Calculations on ordered Ta₁.₅Nb₂.₅Au (Amm2, no. 38) (at 2 gigapascals) with DFT (PBEsol) yield a density of states within about 0.2 eV of the Fermi level of 0.905 states/eV per atom.